First-principles data

formula & system & theory & minimum Sn–O interatomic distance in charge state 0 [Å] & Sn displacement from the ideal lattice site, charge state 0 [Å] & minimum Sn–O interatomic distance in charge state -2 [Å] & Sn displacement from the ideal lattice site, charge state -2 [Å] \\
\hline
polar orthorhombic ZrO$_{2}$ & Sn incorporated on the Zr sublattice (SnZr) & DD-RSH-CAM & 2.01 & 0.12 & 2.18 & 0.16 \\